Q: What does RPBE on rescaled r2SCAN geometries give for a free-standing 0.58 nm diameter [2-1-10] nanowire of Ta2N in P-3m1 (6 atoms per repeat, as Ta4N2)?
A: The largest atomic magnetic moment is 0.56 μB, the lowest atomic magnetic moment (negative if opposed to the largest) is 0.00 μB and the net sum of the atomic magnetic moments (per 6-atom cell) is 1.24 μB.

Q: What does HSE06 on r2SCAN geometries give for an O atom (bonded to 1 In and 3 Zn; 2.93 Å from the defect) at an O vacancy holding one H (charge +1; as H on metal; the missing O was bonded to 2 In and 2 Zn; nearest metals Zn at 1.9 Å, In at 2.1 Å, In at 2.2 Å, Zn at 2.7 Å and Zn at 3.4 Å) in amorphous InZnO_x (In/Zn = 1/2) (remark: such values missed their lab check; a learned potential made the glass; includes a lasting rearrangement of the glass)?
A: The quadrupole coupling C_Q of ¹⁷O is -2.24 MHz.

Task: estimate the r2SCAN+rVV10 result for Mg_5 cluster supported on a MoTe2 monolayer (energetically preferred 3D or upright adsorption geometry).
Answer: shortest Mg-Mg distance within the cluster 2.91 Å, shortest distance to a surface Te atom 2.91 Å, net Bader charge on the cluster 2.45 e, net Hirshfeld spin moment on the cluster 0.7 μB and adhesion energy against the free cluster frozen in this shape (positive if bound) 1.98 eV

Q: What does HSE06 on r2SCAN geometries give for a Ga atom (bonded to 5 O at 1.83 to 2.00 Å) in amorphous In-Ga-Zn oxide (In:Ga:Zn = 2:3:1) (defect-free, quenched sample 6) (remark: such values missed their lab check; a learned potential made the glass)?
A: The quadrupole coupling C_Q of ⁷¹Ga is -11.0 MHz.

Task: estimate the r2SCAN with a full core hole result for an O atom (of a hydroxyl; neighbours Ga at 2.04 Å (which has 5 O), In at 2.22 Å (6 O), In at 2.41 Å (6 O); H at 0.972 Å; 0.97 Å from the defect) at interstitial H (charge +1; as a hydroxyl; nearest metals Ga at 2.5 Å, In at 2.6 Å, In at 2.8 Å, In at 3.1 Å and In at 3.3 Å) in amorphous In-Ga-Zn oxide (In:Ga:Zn = 3:2:1) (1 eV broadening, energy scale calibrated to ZnO's measured peak) (remark: not checked against measurements; a learned potential made the glass).
Answer: peak cross-section of the O K-edge absorption (1st of 3 peaks) 1.51 Mb, peak cross-section of the O K-edge absorption (2nd of 3 peaks) 0.89 Mb and peak cross-section of the O K-edge absorption (3rd of 3 peaks) 0.71 Mb

Task: estimate the r2SCAN on HSE06 geometries result for vanadium substituting for Al in alpha-Al2O3 (charge -1, spin 3/2, about C3 symmetry, nucleus: V with 6 O at 2.03 to 2.08 Å, part of the defect and with the most spin) (remark: not checked against measurements).
Answer: quadrupole coupling eQVzz/h of ⁵¹V -0.62 MHz

Task: estimate the RPBE on r2SCAN geometries result for an Mg atom inserted into amorphous Ru70Ta30 (starting positions at the largest voids, after relaxation, mean over sites) (remark: not checked against measurements; a learned potential made the glass).
Answer: solution energy (against bulk Mg) 0.63 eV

Task: estimate the HSE06 ΔSCF on r2SCAN+rVV10 geometries result for a Si atom (bonded to 2 H and N, and to O of the surface) of intact adsorbed trisilylamine on clean (-111)-oriented monoclinic HfO2 surface (0.76 nm⁻² coverage) (remark: not checked against measurements; at best metastable, as a reacted form is lower).
Answer: core-level Si 2p3/2 binding-energy shift (relative to Si bonded to 3 H and N in gaseous SiH3(NSi2H6)) -0.98 eV

Q: What does PBEsol + Landauer transport give for Co substituting for Ru at the Σ7 (321)[-111] symmetric tilt grain boundary in CsCl-type RuAl (3.0 solute atoms per nm²) (remark: the same calculation in r2SCAN missed its lab check on pure metals' clean boundaries; the functionals differ widely on the added resistance; what a magnetic solute adds depends strongly on the functional; the functionals differ on the solute's moment; may not be converged; its magnetic state is unsure)?
A: The specific resistance of one spin channel alone (spin up) is 1.72 fΩ m² and the specific resistance of one spin channel alone (spin down) is 1.72 fΩ m².

Task: estimate the PBEsol on rescaled r2SCAN geometries result for an extra Br atom in amorphous Ta2N (in one cell, at the highest saddle of the easiest endless path, with nearby atoms Ta 2.47, Ta 2.51, Ta 2.52, Ta 2.56, Ta 2.58, Ta 2.76 Å away, without zero-point energy) (remark: not checked against measurements; for H in metallic glasses such barriers are mostly above the measured ones; a learned potential made the glass).
Answer: activation energy of permeation (per atom, from Br2 gas) 4.03 eV

Task: estimate the r2SCAN + T-matrix and Boltzmann transport result for the C_Zn defect in ZnTe (uncharged defects, concentration 1×10^20 cm^-3) (remark: this method missed its lab check).
Answer: lattice thermal conductivity at 300 K (free paths limited by boundaries to 20 nm) 2.46 W/(m K), lattice thermal conductivity at 300 K (free paths limited by boundaries to 100 nm) 4.58 W/(m K) and lattice thermal conductivity at 300 K (free paths limited by boundaries to 1000 nm) 7.78 W/(m K)

Task: estimate the HISS result for missing O atom with S added, near the boundary of amorphous HfO2 on amorphous In2O3 (d_int = 2.0 Å (in a-HfO2, from interface #1)) (remark: one site in one model; a lower state of another sort isn't counted; a lower structure may be missing; includes a wider rearrangement of the stack; not checked against measurements).
Answer: binding energy (positive if bound) relative to a free S atom (Fermi level at the VBM of amorphous In2O3) 12.67 eV and binding energy (positive if bound) relative to a free S atom (Fermi level at mid-gap of amorphous In2O3) 6.75 eV

Q: What does HSE06 on r2SCAN geometries give for a Ga atom (bonded to 4 O; 3.93 Å from the defect) at two interstitial H from a split H2 (charge 0; as one H on metal and a hydroxyl; the metals nearest to either H are Zn at 1.7 Å, Zn at 1.7 Å, Zn at 2.3 Å, Ga at 2.4 Å and Ga at 2.6 Å) in InGaZnO4 (amorphous, low density, 5.53 g/cm³) (remark: such values missed their lab check; a learned potential made the glass)?
A: The quadrupole coupling C_Q of ⁷¹Ga is 20.1 MHz.

Task: estimate the G0W0@ωB97X-D3(BJ)//ωB97X-D3(BJ) result for gaseous AsH(OiPr)2 (name: diisopropoxyarsine) (remark: not checked against measurements).
Answer: binding energy of occupied level 18 (counted from the highest, with levels of like energy grouped) 20.4 eV, binding energy of occupied level 19 (counted from the highest, with levels of like energy grouped) 22.5 eV, binding energy of occupied level 20 (counted from the highest, with levels of like energy grouped) 24.6 eV, binding energy of occupied level 21 (counted from the highest, with levels of like energy grouped) 30.3 eV and binding energy of occupied level 22 (counted from the highest, with levels of like energy grouped) 31.0 eV

Q: What does DFT (r2SCAN) give for cubic AlAs in F-43m (constant hydrostatic P = −2 GPa, (111)[11-2] shear, other σij relaxed, stress and strain referenced to the state under P alone)?
A: The lowest phonon frequency (over a small supercell's wavevectors without the translations, negative if imaginary, at 38.5% shear strain) is 2.12 THz.

Q: What does B2GP-PLYP-D3(BJ)//ωB97X-D3(BJ) give for gaseous ScEt3 (name: triethylscandium) (remark: not checked against measurements)?
A: The vertical ionization energy is 7.77 eV, the adiabatic ionization energy is 7.09 eV, the adiabatic electron affinity (the anion is rearranged) is 0.37 eV and the anion vertical detachment energy (the anion is rearranged) is 0.76 eV.

Q: What does LDA on r2SCAN+rVV10 geometries give for an M-phase (P21/c) Hf0.5Zr0.5O2 (001) film with 6 layers of metal ions and vacuum on both sides (Hf and Zr in alternate planes, 2×1 cell, bare, doped with 1 Ti for Hf per 53 Å² cell, dopants in the outermost cation layer at the face with the lower vacuum level before doping) (remark: the same calculation in r2SCAN+rVV10 missed its lab check; includes a lasting rearrangement of the host)?
A: The segregation energy from the film's middle (negative if favorable) is -0.996 eV per Ti.

Task: estimate the rev-vdW-DF2 result for the band of the Si-O stretch of OH bonded to Hf and Si (one mode per cell) at the reacting site after the step O-H* + HfCl4 → O-HfCl3* + HCl on α-cristobalite SiO2(101) with 4.9 single silanols per nm² (1.6 nm² cell) (remark: not checked against measurements; the product may have lower forms; less sure, as it couples to atoms that were held).
Answer: infrared intensity (per cell, field normal to the surface) 31 km/mol

Task: estimate the LAK with a full core hole on r2SCAN geometries result for an O atom (neighbours Ga at 1.92 Å (which has 5 O), Ga at 1.94 Å (4 O), In at 2.06 Å (5 O)) in amorphous InGaO_x (In/Ga = 2/1) (sample 5, generated by quenching, no defect introduced, smeared by 1 eV, energy axis anchored to the peak position measured for ZnO) (remark: not checked against measurements; a learned potential made the glass).
Answer: peak cross-section of the O K-edge absorption (1st of 2 peaks) 1.20 Mb and peak cross-section of the O K-edge absorption (2nd of 2 peaks) 0.83 Mb

Task: estimate the PBEsol on HSE06 geometries result for the (Mg_Al + Zr_Al) complex in AlN (charge +1, spin 1/2, about Cs symmetry, nucleus: Zr with 5 N at 2.03 to 2.91 Å, part of the defect, 5.03 Å from the atom with the most spin).
Answer: quadrupole coupling eQVzz/h of ⁹¹Zr -15.0 MHz and net spin on the atom (in its Voronoi cell) 0.004 electrons

Q: What does DFT (PBEsol) give for Co substituting for Sc at the coincidence interface of Al3Sc(111) with Ti(0001) (one solute atom per 0.87 nm², matched at 1:4 surface cells, rotated by 0°, Ti strained by -1.6% and -1.6%) (remark: not checked against measurements; an idealized interface, with no sites tried inside the Ti)?
A: The segregation energy from a substitutional site in bulk Al3Sc (negative if bound) (most stable site) is -1.09 eV.

Task: estimate the PBEsol on r2SCAN+rVV10 geometries result for a polar Pca2_1 Hf0.5Zr0.5O2(001) slab between the (110) faces of two tungsten electrodes shorted together (8 cation planes thick, ordered alloy, bcc W strained to fit the film, single domain, polarization counted from cubic fluorite, with Sn in place of all the outermost cations at its top interface, polarized toward the top interface) (remark: the same calculation in HSE06 missed its lab check; an interface reacted).
Answer: electron barrier (interface that the polarization points away from) 1.54 eV, electron barrier (interface that the polarization points toward) 2.18 eV, hole barrier (interface that the polarization points away from) 2.57 eV and hole barrier (interface that the polarization points toward) 1.94 eV

Q: What does r2SCAN+rVV10 give for a single aluminum atom adsorbed on a suspended SnO monolayer (remark: the same atoms are lower as another defect; depends on the cell's size; not checked against measurements)?
A: The formation energy when neutral (from fcc Al) is 1.35 eV.

Q: What does optB88-vdW//rev-vdW-DF2 give for the reaction PtO(CH2CHCH2)* → PtO* + CH2CHCH2* on Pt(111) (remark: the same calculation in rev-vdW-DF2 missed its lab check; DFT didn't follow the whole path)?
A: The activation barrier from the adsorbed reactant is 0.53 eV.

Task: estimate the DFT (r2SCAN) result for Cr diffusion via vacancies in cubic RuSi in Pm-3m (substituting for Si, as a complex with a vacant Si site) (remark: not checked against measurements).
Answer: solute-vacancy binding energy (positive if they attract) -0.04 eV

Q: What does G0W0@ωB97X-D3(BJ)//ωB97X-D3(BJ) give for gaseous NiFCl (name: chlorofluoronickel) (remark: not checked against measurements)?
A: The binding energy of occupied level 13 (counted from the highest, with levels of like energy grouped) is 25.3 eV and the binding energy of occupied level 14 (counted from the highest, with levels of like energy grouped) is 35.6 eV.

Q: What does r2SCAN+rVV10 give for an α-In2Se3-type single layer of AlGaSe2Te whose five atomic planes run Se, Al, Te, Ga, Se from the bottom up (relative to the polar form with its fourfold metal at the bottom, AbCaB form (both metals sixfold, middle anion centred), own relaxed lattice) (remark: not checked against measurements; rough, as the gap is nearly or fully closed; the gap closes away from the polar form, so it's sensitive to the k-mesh; the polar form is unstable)?
A: The energy relative to the polar form is -94.99 meV per 5-atom cell.

Task: estimate the hybrid DFT (HSE06) result for Ga on Hf's site next to N on O's site in HfZrO4 in Pc (polar orthorhombic phase, Hf and Zr in alternate (001) planes, charge +3, spin 1/2, on the O site with 1 Hf and 2 Zr at a mean 2.11 Å, about C1 symmetry, nucleus: N with 2 O at 1.30 to 1.35 Å and 1 Ga at 1.93 Å, part of the defect and with the most spin).
Answer: isotropic ¹⁴N hyperfine coupling a 44.1 MHz, axial ¹⁴N hyperfine coupling b (A∥ = a + 2b) 32.8 MHz, quadrupole coupling eQVzz/h of ¹⁴N 4.60 MHz, field-gradient asymmetry η 0.33, net spin on the atom (in its Voronoi cell) 0.537 electrons and net s spin on the atom (in its PAW sphere) 0.021 electrons

Task: estimate the HSE06 on r2SCAN+rVV10 geometries result for polar orthorhombic (Pca21) Hf0.5Zr0.5O2 with Ce on 12.5% of the cation sites (epitaxial constraint: polar phase (001), biaxial strain +2%, orientation of lowest energy for this phase, 1 SQS, Hf14Zr14Ce4O64) (remark: not checked against measurements).
Answer: highest filled level relative to the polar Pca21 film's (aligned at the anions) -0.01 eV and lowest empty level relative to the polar Pca21 film's (aligned at the anions) 0.05 eV

Q: What does r2SCAN+rVV10 give for Pd4 adsorbed on clean wurtzite ZnO(10-10) (unreacted with the surface) (remark: this method missed its lab check; the flat form isn't level)?
A: The energy of the heaped or upright form less the flat-lying form is -0.29 eV.

Task: estimate the r2SCAN on HSE06 geometries result for the (Y_La + V_O) complex in hexagonal La2O3 (charge -1, spin 1/2, on the O site with 6 La at a mean 2.73 Å, about C1 symmetry, nucleus: O with 1 Y at 2.29 Å and 3 La at 2.31 to 2.35 Å, 4.56 Å from the atom with the most spin) (remark: this charge is never the stable one; the defect's images may have set the spin's place).
Answer: quadrupole coupling eQVzz/h of ¹⁷O 0.84 MHz and net spin on the atom (in its Voronoi cell) 0.059 electrons

Task: estimate the HSE06 on r2SCAN geometries result for an H atom (of a hydroxyl; nearest O at 0.988 and 2.61 Å; its O has Zn at 2.02 Å (which has 4 O), In at 2.19 Å (5 O), In at 2.35 Å (6 O); H at 1.46 Å) at two interstitial H from a split H2 (charge 0; as one H on metal and a hydroxyl; the metals nearest to either H are In at 1.8 Å, Zn at 2.3 Å, In at 2.6 Å, In at 2.8 Å and In at 3.2 Å) in amorphous InZnO_x (In/Zn = 5/1) (remark: such values missed their lab check, which had only other elements; a learned potential made the glass).
Answer: quadrupole coupling C_Q of ²H 0.231 MHz and field-gradient asymmetry η 0.03